Q: What does PBEsol ΔSCF on r2SCAN+rVV10 geometries give for a Ru atom (in C7H9Ru; bonded to 5 C, and to 3 O and Hf of the surface) of the adsorbed product of the step O-H* + Ru(EtCp)2 → O-Ru(EtCp)* + EtCpH on hydroxylated monoclinic HfO2(-111) surface (2.3 terminal OH/nm², 2.3 bridging OH/nm²) (coverage 0.76 per nm²) (remark: its lab check passed, but had no case like this; its calibration, in a metal, may not carry over; the product may have lower forms; less sure for a transition metal in a compound)?
A: The EB(Ru 3d5/2) (adsorbate-free surface E_vac = 0, calibrated to one experimental line) is 285.62 eV.

Q: What does HISS give for interstitial O near the interface of orthorhombic HfO2(100) on amorphous SiO2 (6.2 Å into the amorphous SiO2 from interface 2, bonded to 2 Si at charge 0, bonded to 2 Si at charge -2, Fermi level at the VBM of orthorhombic HfO2, against O2 molecules) (remark: one site in one model; the defect moves or rebonds away from this site; its depth differs with its charge; not checked against measurements)?
A: The defect formation energy E_f for q = -1 is 5.74 eV.

Q: What does PBE0-D3(BJ)/SMD//B3LYP-D4 give for Si–N bond cleavage by F⁻ in the silicon nitride cluster model Si(NH2)(OH)2-NHSiH3 in aqueous solution (3 further explicit waters, etchant at 1 mol/L, an alternative to the lowest path found, associative path) (remark: this method missed its lab check; ωB97M-V's Si-N barriers are far below those from measured etch rates)?
A: The free energy of activation ΔG_act (25 °C, max. rise from reactants or any prior minimum) is 70.6 kJ mol⁻¹.

Task: estimate the LC-ωPBE-D3(BJ)/SMD//B3LYP-D4 result for the cleavage of the Si–O bond by aqueous F⁻ in the Si(OSiH3)3-OSiH3 cluster model of SiO2 (3 further explicit waters, etchant at 1 mol/L, associative path) (remark: this method missed its lab check; in ωB97M-V/SMD it lies below a neighboring minimum, so is no barrier from that side).
Answer: ΔG of TS1 for Si-F bond formation at 25 °C with respect to the separate reactants 54.9 kJ mol⁻¹

Task: estimate the harmonic transition-state theory on r2SCAN+rVV10//rev-vdW-DF2 result for *Ti(C2H5)(CH3)Cl2 → *Ti(C2H4)(CH3)Cl2 + *H on Al3Ti(110) (Al-terminated) (remark: the same calculation in rev-vdW-DF2 missed its lab check on barriers; further bonds break past the saddle).
Answer: log₁₀ of the forward rate constant kf (s⁻¹) at 200 °C 2.6, log₁₀ of the forward rate constant kf (s⁻¹) at 300 °C 4.5, log₁₀ of the forward rate constant kf (s⁻¹) at 400 °C 5.8 and 300 °C reverse rate constant per site at unit coverages, log10(k/s⁻¹) 6.9

Q: What does ωB97M-V//ωB97X-D3(BJ) give for gaseous CoBr(CO)3 (name: bromotricarbonylcobalt) (remark: not checked against measurements; the double hybrid and the other functionals disagree; a ground state's spin is unsure)?
A: The E(neutral) − E(anion) with both at the neutral equilibrium geometry is 1.24 eV.

Q: What does r2SCAN ΔSCF give for an O atom (neighbours Ga at 1.89 Å (which has 4 O), In at 2.15 Å (6 O), In at 2.30 Å (5 O), In at 2.37 Å (4 O); 2.45 Å from the defect) at interstitial H (charge -1; as H on metal; nearest metals In at 1.9 Å, In at 1.9 Å, Zn at 2.9 Å, Ga at 3.1 Å and Zn at 3.7 Å) in a-InGaZnO4 obtained at a quenching rate of 270 K ps⁻¹ (remark: not checked against measurements; a learned potential made the glass; usually not the lowest form at this charge; without the cell's charged background, about 0.2 eV higher per unit of positive charge)?
A: The EB(O 1s) − ⟨EB(O 1s, defect-free film)⟩ is -0.32 eV.

Q: What does optB88-vdW//r2SCAN+rVV10 give for the reaction HfCp2Me2 → Hf(C5H5)2Me* + Me* (HfCp2Me2 = bis(cyclopentadienyl)dimethylhafnium) at a full inhibitor layer of trimethoxy(propyl)silane (bound by Si(nPr)(OMe)3 → SiC5H13O2* + CH2O* + ½ H2; 2.0 per nm²) on bare W(110) (1.48 nm² cell) (remark: not checked against measurements; a product has no bond to the surface, and might desorb; the inhibitors move aside, over an unknown barrier)?
A: The E(adsorbed products) − E(separated reactants) is -0.12 eV.